Calculations on interstitial Fe in Ge2As2Se5 [P-3m1] with the study of a defect (r2SCAN+rVV10, against HSE06's band edges) yield a mid-gap defect formation energy in the most favourable chemical-potential limit of 1.19 eV and an interstitial formation energy at mid-gap (elemental reference) of 0.58 eV.